Simulation summary

At the DD-RSH-CAM level, Sc2GaN3 (I4/mmm, No. 139) shows a theoretical min. direct gap of 1.848 eV. At the HSE06 level, Li5NI2 (Immm, No. 71) shows a theoretical min. direct gap of 3.540 eV.